Simulation summary

At the HSE06 on r2SCAN geometries level, Cu on Ga's site at the Ga core of the 90° Shockley partial in GaAs (space group F-43m, no. 216) (Burgers vector 1/6⟨112⟩, line along ⟨110⟩, glide plane (111), core structure: glide set, with the double-period reconstruction, one defect per 16.0 Å of line) (remark: the same calculation in r2SCAN missed its lab check in Si) shows a binding energy to the dislocation (positive = attractive) at a Fermi level 0.45 eV above the VBM of 1.52 eV and a binding energy to the dislocation (positive = attractive) at a Fermi level 1.19 eV above the VBM of -0.16 eV.
At the RPBE on PBEsol geometries level, Hf on Ir's site at the 1/2⟨110⟩ 60° dislocation in Ir (space group Fm-3m, no. 225) (Burgers vector 1/2⟨110⟩, line along ⟨110⟩, glide plane (111), one defect per 8.1 Å of line) (remark: the same calculation in r2SCAN missed its lab check in other metals) shows a defect–dislocation binding energy, positive for attraction of 0.92 eV.
At the HSE06 on r2SCAN geometries level, the N vacancy at the threading mixed (a+c) dislocation in GaN (space group P63mc, no. 186) (Burgers vector 1/3⟨11-23⟩, line along [0001], glide plane (1-100), lowest core structure found, one defect per 10.4 Å of line) (remark: the same calculation in r2SCAN missed its lab check in Si; may not be converged with the cell's size; the clean core glided as it trapped holes) shows a binding energy to the dislocation (positive = attractive) at a Fermi level 1 eV above the VBM of 2.90 eV and a binding energy to the dislocation (positive = attractive) at a Fermi level 2.79 eV above the VBM of 3.43 eV.
According to HSE06 on r2SCAN geometries, interstitial N at the 30° Shockley partial in Ge (space group Fd-3m) (Burgers vector 1/6⟨112⟩, line along ⟨110⟩, glide plane (111), core structure: glide set, with its core atoms paired along the line, one defect per 16.1 Å of line) (remark: the same calculation in r2SCAN missed its lab check in Si; an electronic state is unsure) has a binding energy to the dislocation (positive = attractive) at a Fermi level 0.11 eV above the VBM of 1.29 eV and a binding energy to the dislocation (positive = attractive) at a Fermi level 0.61 eV above the VBM of 1.65 eV.
According to dielectric-dependent r2SCAN hybrid on r2SCAN geometries, interstitial Zn at the Frank partial of interstitial type in Si (space group Fd-3m) (Burgers vector 1/3⟨111⟩, line along ⟨110⟩, fault plane (111), core structure: 5/7 ring, with every atom fourfold, one defect per 15.4 Å of line) (remark: the same calculation in r2SCAN missed its lab check) has a dislocation binding energy with the Fermi level at the middle of the band gap, positive if attractive, defect charge +1 in the bulk and 0 at the dislocation core of 1.38 eV.
According to r2SCAN meta-GGA, O on C's site at the Si core of the 30° Shockley partial in SiC (space group F-43m, no. 216) (Burgers vector 1/6⟨112⟩, line along ⟨110⟩, glide plane (111), core structure: glide set, with its core atoms paired along the line, one defect per 12.3 Å of line) (remark: this method missed its lab check in Si) has a binding energy to the dislocation (positive = attractive) at a Fermi level 0.49 eV above the VBM of 0.44 eV and a binding energy to the dislocation (positive = attractive) at a Fermi level 1.72 eV above the VBM of 1.11 eV.
At the RPBE on PBEsol geometries level, Ag on Ru's site at the basal ⟨a⟩ edge dislocation in Ru (space group P63/mmc, no. 194) (Burgers vector 1/3⟨11-20⟩, line along ⟨1-100⟩, glide plane (0001), one defect per 9.3 Å of line) (remark: the same calculation in r2SCAN missed its lab check in other metals) shows a defect–dislocation binding energy, positive for attraction of 1.58 eV.
According to RPBE on PBEsol geometries, interstitial Mo at the 1/2⟨111⟩ 71° mixed dislocation in Mo (space group Im-3m) (Burgers vector 1/2⟨111⟩, line along ⟨111⟩, glide plane (110), one defect per 8.1 Å of line) (remark: the same calculation in r2SCAN missed its lab check in other metals; may not be converged with the cell's size) has a defect–dislocation binding energy, positive for attraction of 6.52 eV.